Simulation summary

(101)-oriented alpha-cristobalite SiO$_2$ with 4.9 Q3 Si-OH surface sites per nm², band of the skeletal bend at C bonded to three C and N (mixed with the skeletal bend at Mo bonded to three N and O; rock of CH3 bonded to C; the 2nd highest in wavenumber of 3 such; one mode per cell) at the reacting site after the step O-H* + Mo(NtBu)2(NMe2)2 → O-Mo(NtBu)2(NMe2)* + HNMe2, 1.6 nm² cell
functional: rev-vdW-DF2
remark: not checked against measurements; the product may have lower forms
out-of-plane IR intensity per cell: 0.7 km/mol

otherwise H-terminated Si(001)-2×1, band of the antisymmetric deformation of SiH3 bonded to Ge (mixed with the antisymmetric deformation of SiH3 bonded to Si; 2 modes per cell) at the reacting site after the step Si2H6(g) → SiH3* + SiH3* (at neighbouring atoms of two dimers in one row (bare Si and bare Ge)), 2.4 nm² cell
functional: rev-vdW-DF2
remark: not checked against measurements; the product may have lower forms
out-of-plane IR intensity per cell: 1.8 km/mol